Calculated properties

InZr4N3 [No. 194]; HSE; computed bandgap energy 0.00 eV
In27P26N [No. 216]; HSE; computed bandgap energy 0.90 eV